Computed values

When the Tb-Zn-Ga compound TbZn₂Ga₂ in I4/mmm, #139 is calculated with r2SCAN (remark: 4f moments left out), the magnetic moment is 0.00 μB per atom.